DFT results

r2SCAN+rVV10 run on individual H atom on the (110) surface of Ag finished: nearest Ag neighbor distance at the minimum-energy binding site = 1.88 Å, had at the global-minimum site (zero at the clean surface's outermost atom) = 0.45 Å, q_Bader at the most stable adsorption site = -0.24 e, absolute Hirshfeld spin moment of the adatom at its most stable site = 0.00 Bohr magnetons